Simulation summary

Task: estimate the r²SCAN+SOC result for neutral yttrium on the rhodium site in orthorhombic Y5Rh2Pt (Fmmm, orthorhombic) (32-atom cell).
Answer: density of states within about 0.4 eV of the Fermi level 0.907 states/eV per atom

Q: What does MACE-MPA-0 (machine-learned potential) give for PbSnSSe (R-3m)?
A: The shear modulus (Hill average) is 21.59 GPa, the Young's modulus (Hill average) is 56.32 GPa, the elastic constant C11 is 75.53 GPa, the elastic constant C12 is 29.00 GPa, the elastic constant C13 is 39.35 GPa and the elastic constant C33 is 64.88 GPa.

Task: estimate the GGA-PBEsol result for the (10-10) surface plane of rhombohedral Sc4IrCu2Zn (R-3m, rhombohedral) (4.0 Å film).
Answer: density of states within about 0.2 eV of the Fermi level 0.998 states/eV per atom

Task: estimate the r2SCAN meta-GGA result for trigonal FeAlF6 (P-31c, trigonal).
Answer: largest spin moment on one atom 4.207 μB

Task: estimate the r²SCAN+D3(BJ) result for a 2D form of rhombohedral HfSnPtSe6 (R3, rhombohedral) (1 layer).
Answer: calculated band gap 1.22 eV

Task: estimate the HSE06 hybrid DFT result for a neutral lead-site vacancy in rhombohedral PbCdSe2 (R3m, rhombohedral) (28-atom cell, from the pure elements) (remark: doubtful: it includes the strain energy of another functional's geometry).
Answer: formation energy 3.02 eV

Task: estimate the HSE06 hybrid DFT result for a selenium dopant on a sulfur site (site 1 of 2) in triclinic Zr6B2CS3 (P-1, triclinic) (1 in 9).
Answer: substitution energy 0.69 eV

Q: What does HSE06 hybrid DFT give for a neutral barium-site vacancy (3-fold site) in rhombohedral Ba8RhAu4 (R-3m, rhombohedral) (26-atom cell)?
A: The density of states within about 0.4 eV of the Fermi level is 0.604 states/eV per atom.

Task: estimate the PBEsol+DMFT result for a nitrogen dopant on a carbon site in cubic Mn3SnC (Pm-3m, cubic) (1 in 7).
Answer: largest lasting moment of a d shell in the paramagnet 1.303 μB and largest instantaneous moment of a d shell 2.304 μB

Task: estimate the GGA-PBEsol result for a film with its surfaces parallel to the (110) planes of Ir5CoAl4 (about 8 Å thick, with Cu for the outermost Co).
Answer: work function 5.11 eV

Q: What does CAM-B3LYP give for a carbon dopant on an oxygen site in Zn2SiO4-II (1 in 16) (remark: doubtful)?
A: The calculated widest gap near the Fermi level is 5.843 eV.
As measured, undoped Zn2SiO4 (willemite, R-3) has a band gap of 5.4 eV.

Q: What does DFT-LDA give for Fr2ThI6 (P-3m1) (remark: doubtful: it includes the strain energy of another functional's geometry)?
A: The formation energy is -1.68 eV/atom.

Q: What does GGA-PBEsol give for LaAu6 (C2/c)?
A: The lowest optical phonon at the zone centre (negative if imaginary) is 29.09 cm⁻¹.

Task: estimate the r²SCAN+D4 result for a neutral mercury-site vacancy (site 2 of 2) in orthorhombic MgCd2Hg2S5 (Imm2, orthorhombic) (30-atom cell) (remark: doubtful: the moment doesn't fit the electron count, so bands are partly filled on this k-mesh).
Answer: net spin moment of the cell 1.521 μB and largest spin moment on one atom 0.194 μB

Task: estimate the GGA-PBEsol result for a neutral Te vacancy (site 1 of 2) in RhPd3Te6 (R3) (30-atom cell).
Answer: density of states within about 0.4 eV of the Fermi level 0.566 states/eV per atom

Task: estimate the PET-OMat-S (machine-learned potential) result for a germanium dopant on a silicon site (next to 6 Ni, 1 Ru and 6 Si) in rhombohedral RuNi3Si4 (R3, rhombohedral) (1 in 16).
Answer: substitution energy 0.64 eV

Task: estimate the SevenNet-l3i5 (machine-learned potential) result for the (010) surface plane of orthorhombic KAuSe (Cmcm, orthorhombic) (16.3 Å film).
Answer: surface energy 0.13 J/m2

Q: What does r2SCAN meta-GGA give for neutral zinc on the antimony site in hexagonal Sc6ZnSb2 (P-62m, hexagonal) (27-atom cell)?
A: The density of states within about 0.4 eV of the Fermi level is 1.222 states/eV per atom.

Task: estimate the PET-OMAD-S (machine-learned potential) result for GaAlAs2 (Imm2).
Answer: volume 18.5 Å³/atom

Task: estimate the HISS result for a film with its surfaces parallel to the (100) planes of KCuO2 (about 9 Å thick, with Cs for the outermost K).
Answer: calculated smallest direct gap 3.825 eV

Task: estimate the DFT-LDA result for Ta2Te8ICl (P1) (remark: doubtful: it includes the strain energy of another functional's geometry).
Answer: formation energy -0.35 eV/atom

Task: estimate the r²SCAN+SOC result for a tin dopant on a silicon site in tetragonal Hf2Si (I4/mcm, tetragonal) (1 in 8) (remark: doubtful: it includes the strain energy of another functional's geometry).
Answer: substitution energy 1.63 eV

Task: estimate the MVS result for the (010) surface plane of monoclinic Mn2Ta2O7 (C2/m, monoclinic) (8.9 Å film) (remark: not the ground state).
Answer: magnetic moment 0.91 μB/atom

Q: What does HSE06 hybrid DFT give for the (110) surface plane of monoclinic Ta4W3Mo4 (C2/m, monoclinic) (13.3 Å film)?
A: The calculated band gap is 0.00 eV.